LaPN₂ [C2/c] | r2SCAN | highest phonon frequency 1089 cm-1 | highest longitudinal phonon frequency at gamma 1089 cm-1 | mean phonon frequency 355 cm-1 | Debye temperature of the mean phonon frequency 682 K | widest phonon gap 380 cm-1 | zero point energy 66.1 meV/atom